Computed values

crystal & system & method & remark & result \\
\hline
amorphous indium gallium zinc oxide with an atomic ratio of In:Ga:Zn = 1:1:4 & O atom (bonded to 1 In, 1 Ga and 2 Zn; 3.61 Å from the defect) at interstitial H (charge -1; as H on metal; nearest metals Zn at 1.6 Å, Zn at 1.7 Å, Zn at 2.9 Å, Ga at 3.2 Å and In at 3.5 Å) & HSE06 on r2SCAN geometries & such values missed their lab check; a learned potential made the glass; usually not the lowest form at this charge; includes a lasting rearrangement of the glass & ¹⁷O QCC (C_Q) 2.34 MHz \\
amorphous indium gallium zinc oxide with an atomic ratio of In:Ga:Zn = 1:3:2 & O atom (bonded to 1 In, 1 Ga and 1 Zn; 2.98 Å from the defect) at an O vacancy holding one H (charge -1; as H on metal; the missing O was bonded to 2 In and 1 Ga; nearest metals In at 1.4 Å, In at 1.8 Å, Ga at 2.3 Å, Zn at 3.4 Å and Zn at 3.4 Å) & LAK on r2SCAN geometries & such values missed their lab check; a learned potential made the glass; metals trap two of the electrons, and in HSE06 such forms are almost never as stable as charge +1 & ¹⁷O QCC (C_Q) -4.32 MHz \\
amorphous In-Ga-Zn oxide (In:Ga:Zn = 2:1:2) & O atom (bonded to 1 In, 1 Ga and 1 Zn; to 2 In, 1 Ga and 1 Zn without the defect; 2.57 Å from the defect) at an O vacancy holding one H (charge -1; as H on metal; the missing O was bonded to 1 In, 1 Ga and 1 Zn; nearest metals Ga at 1.8 Å, Zn at 2.0 Å, In at 2.5 Å, Zn at 3.0 Å and Zn at 3.3 Å) & DFT-r2SCAN & such values missed their lab check; a learned potential made the glass; it may ionize in a larger cell; metals trap two of the electrons, and in HSE06 such forms are almost never as stable as charge +1; includes a lasting rearrangement of the glass & ¹⁷O QCC (C_Q) 4.92 MHz; asymmetry ηQ of the quadrupole coupling tensor 0.66 \\
amorphous indium gallium zinc oxide with an atomic ratio of In:Ga:Zn = 5:1:6 & O atom (bonded to 2 In, 1 Ga and 1 Zn; 2.96 Å from the defect) at interstitial H (charge +1; as a hydroxyl; nearest metals Zn at 2.6 Å, Ga at 2.7 Å, Zn at 2.8 Å, Zn at 2.8 Å and In at 2.9 Å) & HSE06 on r2SCAN geometries & such values missed their lab check; a learned potential made the glass & ¹⁷O QCC (C_Q) -1.09 MHz \\
amorphous In-Ga-Zn oxide (In:Ga:Zn = 2:1:1) & O atom (bonded to 2 In and 1 Ga; to 2 In, 1 Ga and 1 Zn without the defect; 2.70 Å from the defect) at an O vacancy holding two H (charge 0; as two H on metals; the missing O was bonded to 2 Ga and 1 Zn; nearest metals Ga at 1.9 Å, Zn at 1.9 Å, Ga at 2.2 Å, Ga at 2.8 Å and In at 3.6 Å) & HSE06 on r2SCAN geometries & such values missed their lab check; a learned potential made the glass; includes a lasting rearrangement of the glass & ¹⁷O QCC (C_Q) 5.17 MHz \\
amorphous indium zinc oxide with an atomic In:Zn ratio of 1:1 & O atom (bonded to 4 Zn; 3.68 Å from the defect) at interstitial H (charge +1; as a hydroxyl; nearest metals Zn at 2.4 Å, In at 2.5 Å, Zn at 2.6 Å, In at 2.7 Å and Zn at 2.7 Å) & DFT-r2SCAN & such values missed their lab check; a learned potential made the glass; includes a lasting rearrangement of the glass & ¹⁷O QCC (C_Q) 2.44 MHz; asymmetry ηQ of the quadrupole coupling tensor 0.34 \\
low-density amorphous InGaZnO4 (5.53 g/cm³) & O atom (neighbours Ga at 1.80 Å (which has 4 O), Zn at 1.95 Å (4 O), In at 2.08 Å (3 O); 1.72 Å from the defect) at an O vacancy (charge 0; the missing O was bonded to 3 In and 1 Ga; nearest metals In at 2.2 Å, Ga at 2.2 Å, In at 2.4 Å, In at 2.8 Å and In at 3.0 Å) & DFT-r2SCAN & such values missed their lab check; a learned potential made the glass & ¹⁷O QCC (C_Q) 4.06 MHz; asymmetry ηQ of the quadrupole coupling tensor 0.57 \\
amorphous indium zinc oxide with an atomic In:Zn ratio of 1:5 & O atom (bonded to 4 Zn; 3.84 Å from the defect) at interstitial H (charge +1; as a hydroxyl; nearest metals Zn at 2.4 Å, Zn at 2.4 Å, Zn at 2.4 Å, Zn at 2.5 Å and Zn at 2.5 Å) & LAK on r2SCAN geometries & such values missed their lab check; a learned potential made the glass & ¹⁷O QCC (C_Q) 2.61 MHz \\
amorphous indium zinc oxide with an atomic In:Zn ratio of 1:2 & O atom (bonded to 2 In and 1 Zn; 2.57 Å from the defect) at an O vacancy (charge 0; the missing O was bonded to 3 In and 1 Zn; nearest metals In at 1.2 Å, Zn at 2.1 Å, In at 2.3 Å, In at 3.1 Å and In at 3.2 Å) & HSE06 on r2SCAN geometries & such values missed their lab check; a learned potential made the glass; the structure isn't a minimum in HSE06; the sign means little, as η is near 1 & ¹⁷O QCC (C_Q) 4.18 MHz \\
non-crystalline In2O3 & O atom (bonded to 3 In; 3.20 Å from the defect) at interstitial H (charge +1; as a hydroxyl; nearest metals In at 2.5 Å, In at 2.5 Å, In at 2.6 Å, In at 2.7 Å and In at 2.8 Å) & HSE06 on r2SCAN geometries & such values missed their lab check; a learned potential made the glass & ¹⁷O QCC (C_Q) 4.61 MHz \\
amorphous indium gallium oxide with an atomic In:Ga ratio of 1:5 & O atom (bonded to 1 In and 2 Ga at 1.83 to 2.16 Å), pristine, quenched model 1 & LAK on r2SCAN geometries & such values missed their lab check; a learned potential made the glass & ¹⁷O QCC (C_Q) 4.21 MHz \\
amorphous indium gallium zinc oxide with an atomic ratio of In:Ga:Zn = 2:1:3 & O atom (bonded to 2 In, 1 Ga and 1 Zn; 3.38 Å from the defect) at an O vacancy (charge 0; the missing O was bonded to 2 In and 1 Zn; nearest metals Zn at 1.7 Å, In at 1.9 Å, In at 2.1 Å, In at 3.3 Å and Zn at 3.5 Å) & LAK on r2SCAN geometries & such values missed their lab check; a learned potential made the glass; it may ionize in a larger cell & ¹⁷O QCC (C_Q) 3.63 MHz \\
amorphous indium gallium zinc oxide with an atomic ratio of In:Ga:Zn = 4:2:3 & O atom (bonded to 2 In and 2 Zn; 2.54 Å from the defect) at an O vacancy holding one H (charge -1; as H on metal; the missing O was bonded to 1 In, 1 Ga and 1 Zn; nearest metals Ga at 1.4 Å, In at 1.8 Å, Zn at 2.2 Å, In at 3.2 Å and Zn at 3.3 Å) & DFT-r2SCAN & such values missed their lab check; a learned potential made the glass; it may ionize in a larger cell; metals trap two of the electrons, and in HSE06 such forms are almost never as stable as charge +1 & ¹⁷O QCC (C_Q) 2.54 MHz; asymmetry ηQ of the quadrupole coupling tensor 0.33 \\
amorphous In-Ga-Zn oxide (In:Ga:Zn = 2:2:1) & O atom (bonded to 2 Ga and 1 Zn at 1.83 to 1.90 Å), defect-free, quenched sample 5 & DFT-r2SCAN & such values missed their lab check; a learned potential made the glass & ¹⁷O QCC (C_Q) 5.81 MHz; asymmetry ηQ of the quadrupole coupling tensor 0.24 \\
amorphous Ga-Zn oxide (Ga:Zn = 1:1) & O atom (bonded to 2 Ga and 2 Zn; 3.32 Å from the defect) at interstitial H (charge +1; as a hydroxyl; nearest metals Ga at 2.2 Å, Zn at 2.4 Å, Zn at 2.5 Å, Zn at 2.6 Å and Ga at 2.7 Å) & DFT-r2SCAN & such values missed their lab check; a learned potential made the glass & ¹⁷O QCC (C_Q) 2.28 MHz; asymmetry ηQ of the quadrupole coupling tensor 0.76 \\
amorphous indium gallium oxide with an atomic In:Ga ratio of 2:1 & O atom (bonded to 2 In and 1 Ga; 2.57 Å from the defect) at an O vacancy holding two H (charge 0; as two H on metals; the missing O was bonded to 3 In and 1 Ga; nearest metals Ga at 1.9 Å, In at 2.2 Å, In at 2.3 Å, In at 2.5 Å and In at 3.4 Å) & HSE06 on r2SCAN geometries & such values missed their lab check; a learned potential made the glass & ¹⁷O QCC (C_Q) 5.80 MHz \\